Simulation summary

We ran LDA on r2SCAN+rVV10 geometries on a shorted capacitor of polar (Pca21) ZrO2 (001) on Ti-ended TiN(111) and under Mo(110) (8 cation planes thick, rock-salt TiN and bcc Mo strained to fit the film, abrupt single-domain model, polarization counted from cubic fluorite) (remark: not checked against measurements; a band edge is near the Fermi level in r2SCAN+rVV10, so carriers may spill into the film; electrons in the film probably pin an interface's barrier) and found that its difference between the polarities in the two interfaces' mean electron barrier (polarized up minus down) is 0.33 eV.
When the short-circuited Ru(0001)/Pca2_1-Hf0.5Zr0.5O2(111)/Ru(0001) heterostructure (6 cation planes thick, ordered alloy, hcp Ru strained to fit the film, abrupt single-domain model, polarization counted from cubic fluorite, with Mo in place of the metal of the electrode's first plane at its top interface) is calculated with TASK on r2SCAN+rVV10 geometries (remark: not checked against measurements), the difference between the polarities in the two interfaces' mean electron barrier (polarized up minus down) is -0.09 eV.
We ran PBEsol on r2SCAN+rVV10 geometries on a shorted capacitor of polar (Pca21) HfO2 (001) between Ti-ended TiN(111) electrodes (8 cation planes thick, rock-salt TiN strained to fit the film, abrupt single-domain model, polarization counted from cubic fluorite, with 1/2 O removed and 1/2 F added for each outermost cation at its top interface) (remark: not checked against measurements) and found that its difference between the polarities in the two interfaces' mean electron barrier (polarized up minus down) is -0.25 eV and its energy difference between the polarities (polarized up minus down) is -0.20 J/m².
We ran LDA on r2SCAN+rVV10 geometries on a shorted FeCAP made of (001)-oriented Pca21 Hf0.5Zr0.5O2 and (100)-oriented, oxygen-terminated IrO2 electrodes (8 cation planes thick, ordered alloy, rutile IrO2 strained to fit the film, abrupt single-domain model, polarization counted from cubic fluorite, with 1/2 O removed and 1/2 F added for each outermost cation at its top interface) (remark: not checked against measurements; an electrode reconstructed) and found that its difference between the polarities in the two interfaces' mean electron barrier (polarized up minus down) is 0.56 eV and its energy difference between the polarities (polarized up minus down) is 0.32 J/m².